Calculated properties

At the DFT-HSE06 level, GaAgP2Se6 in P-31c shows a calculated direct band gap of 1.44 eV. In the lab, GaAgP2Se6 (α, orthorhombic, Pbca) shows a band gap of 2.6 eV.
According to r2SCAN+rVV10, AgNa2I4 in P-1 has a calculated direct band gap of 1.51 eV.
At the DFT-HSE06 level, CaB2H8 in P3_121 shows a calculated direct band gap of 7.83 eV, a mass density of 0.87 g/cm^3 and an E_hull (compound itself excluded from the hull) of 13 meV per atom. Measurements on CaB2H8 (phase not stated) find a density of 1.069 g/cm³.
According to DFT-HSE06, BaInSe2Cl in Pmc21 has a calculated direct band gap of 2.39 eV.
At the DFT-HSE06 level, CuYOSe in P4/nmm shows a calculated direct band gap of 2.51 eV. As measured, CuYOSe (P4/nmm) has an optical gap of 2.58 eV (polycrystal, bulk sample).
At the DFT-HSE06 level, Sr2SbI in Fd-3m shows a calculated direct band gap of 1.70 eV.
According to DFT-HSE06, Zr2ThO6 in C2/c has a calculated direct band gap of 6.03 eV.
At the r2SCAN+U level, ReTiPb2O6 in Pmm2 shows a calculated direct band gap of 0.70 eV.
According to DFT-HSE06, CoAsS in Pmn2_1 has a calculated direct band gap of 1.78 eV.
At the DFT-HSE06 level, TaSeBr in P-1 shows a calculated direct band gap of 0.78 eV.
According to DFT-HSE06, Ga2Ba3O5Cl2 in I4/mmm has a calculated direct band gap of 3.22 eV.
At the DFT-PBE level, MoCrLiF6 in C2/c shows a calculated direct band gap of 0.71 eV.
At the DFT-r2SCAN level, TcSc2O5 in P1 shows a calculated direct band gap of 1.83 eV.
According to DFT-HSE06, Sr2NF in Fd-3m has a calculated direct band gap of 2.45 eV.
At the HSEsol level, LaTlSe2 in P6_3/mmc shows a calculated direct band gap of 2.70 eV, a mass density of 6.67 g/cm^3 and an E_hull (compound itself excluded from the hull) of 9 meV per atom.
According to DFT-HSE06, Li3SbS4 in I-42m has a calculated direct band gap of 3.44 eV, a mass density of 2.58 g/cm^3 and an E_hull (compound itself excluded from the hull) of 5 meV per atom.
At the DFT-HSE06 level, CuY2RbS4 in Cmcm shows a calculated direct band gap of 2.08 eV.
According to DFT-r2SCAN, LiIrS2 in R-3m has a calculated direct band gap of 1.45 eV.
According to r2SCAN+rVV10, Na2S·5H2O in Cmcm has a calculated direct band gap of 3.95 eV.
At the DFT-HSE06 level, Cs4AsI in P2_1/m shows a calculated direct band gap of 1.12 eV.
At the DFT-HSE06 level, Bi2Ca2Se2S3 in R-3m shows a calculated direct band gap of 1.85 eV.
According to DFT-HSE06, PdGeS3 in C2/m has a calculated direct band gap of 2.53 eV.
According to HSEsol, PbCs2I2Cl2 in I4/mmm has a calculated direct band gap of 2.97 eV, a calculated SOC-corrected band gap of 2.10 eV, a mass density of 4.43 g/cm^3 and an E_hull (compound itself excluded from the hull) of -6 meV per atom. When PbCs2I2Cl2 (I4/mmm) is measured, the optical gap is 3.01 eV (diffuse reflectance) and the optical gap is 3.04 eV (direct, exciton absorption subtracted, UV-vis diffuse reflectance).
According to vdW-DF2, NbOCl2 in C2 has a calculated direct band gap of 0.96 eV.